| crystal | symmetry | case | functional | remark | result |
|---|---|---|---|---|---|
| diffusion of the pair of substitutional Ru and a vacancy on Al sites along the Σ5 (310)[001] symmetric tilt grain boundary in CsCl-type IrAl | - | - | RPBE | not checked against measurements; not relaxed in its magnetic state | migration energy along [001] 0.83 eV |
| W2C | P-31m | Be migration by the vacancy mechanism, on W's site, paired with a vacancy of W | PBEsol on r2SCAN geometries | not checked against measurements; activation energies built on it missed their lab check | migration barrier within the (001) plane 2.52 eV; upper bound on the migration barrier for three-dimensional diffusion 2.83 eV; energy of the highest solute–vacancy exchange transition state above the lowest-energy solute–vacancy pair 2.37 eV |
| rhombohedral LaAlO3 | R-3c | K migration by the interstitial mechanism, path: the lowest for long-range travel, charge +1 | r²SCAN | not checked against measurements | diffusion energy barrier 1.45 eV |
| diffusion of the interstitial O along the Σ7 (321)[-111] symmetric tilt grain boundary in CsCl-type NiAl | - | - | RPBE | not checked against measurements; some host atoms leave their sites in the lowest form | migration energy along [-111] 0.42 eV; migration energy along [1-45] 1.34 eV; migration barrier along the easiest direction, referenced to bulk 0.33 eV; migration barrier in the easiest direction minus the bulk's, plus the segregation energy -1.01 eV |